Computed values

hexagonal MgPb2(11-20) [P-6m2, no. 187], 6.9 Å thin film by GGA-PBEsol → DOS near E_F (about ±0.2 eV) 0.417 states/eV per atom